Computed values

When the reaction CH2CH(CH2)O* → CH2CHCH2* + O* on Rh(211) is calculated with RPBE//rev-vdW-DF2, the activation barrier from the adsorbed reactant is 0.51 eV. We ran RPBE//rev-vdW-DF2 on the reaction cyclo[C(CH2CH3)(O)CHCHCHCHCH]* → CH3CH2C(O)CHCHCHCHCH* on Mo(110) and found that its activation barrier from the adsorbed reactant is 0.51 eV. We ran optB88-vdW//rev-vdW-DF2 on N$_{2}$H$_{4}$* decomposition to 2 NH$_{2}$* on the (0001) surface of ruthenium already carrying 1.9 cyclopentadienyl (Cp) groups per square nanometer (1.59 nm² cell) (remark: the same calculation in rev-vdW-DF2 missed its lab check on clean surfaces' barriers) and found that its activation barrier from the adsorbed reactant is 0.27 eV and its reverse activation barrier from the separately adsorbed products is 2.17 eV. When the reaction CH2OH* → CH2* + OH* on Si/Ti-terminated C54-TiSi2(131) (axes a < b < c) is calculated with rev-vdW-DF2 (remark: this method missed its lab check), the activation barrier from the adsorbed reactant is 0.43 eV. We ran rev-vdW-DF2 on SiN* → N* + Si* on Ir(211) (remark: this method missed its lab check) and found that its activation barrier from the adsorbed reactant is 0.76 eV. When the surface reaction Rh(CH3NC(CH3)NCH2)(CO)2(ads) → Rh(CO)2(ads) + CH3NC(CH3)NCH2(ads) on RhAl(110) with mixed Al/Rh termination is calculated with RPBE//rev-vdW-DF2, the activation barrier from the adsorbed reactant is 0.31 eV. We ran r2SCAN+rVV10//rev-vdW-DF2 on the elementary step SiCl2CH3* → CH3* + SiCl2* on Ni-terminated δ-phase Ni2Si(100) (b < a < c setting) (remark: the same calculation in rev-vdW-DF2 missed its lab check) and found that its activation barrier from the adsorbed reactant is 0.88 eV. When the reaction Ta(N(CH3)2)2(NH)* → Ta(HN(CH3)2)(N(CH3)2)N* on N-terminated ε-TaN(10-11) is calculated with r2SCAN+rVV10//rev-vdW-DF2 (remark: the same calculation in rev-vdW-DF2 missed its lab check), the activation barrier from the adsorbed reactant is 1.73 eV.